the reaction CH3C* → CH2C* + H* on Al/Sc-terminated Al3Sc(111)
functional: harmonic transition-state theory on r2SCAN+rVV10//rev-vdW-DF2
remark: the same calculation in rev-vdW-DF2 missed its lab check on barriers
log10 k_fwd (s⁻¹) at 200 °C: 7.2
log10 k_fwd (s⁻¹) at 300 °C: 8.2
log10 k_fwd (s⁻¹) at 400 °C: 9.0
log10 of the reverse rate constant in s⁻¹ at 300 °C, per site at unit coverages: 5.8

hydrogen transfer from adsorbed CH3CH2CHC to the Si-terminated TiSi(210) surface (b < c < a setting) to form adsorbed CH3CHCHC
functional: harmonic transition-state theory on r2SCAN+rVV10//rev-vdW-DF2
remark: the same calculation in rev-vdW-DF2 missed its lab check on barriers
log10 k_fwd (s⁻¹) at 200 °C: 9.7
log10 k_fwd (s⁻¹) at 300 °C: 10.2
log10 k_fwd (s⁻¹) at 400 °C: 10.5
log10 of the reverse rate constant in s⁻¹ at 300 °C, per site at unit coverages: 9.3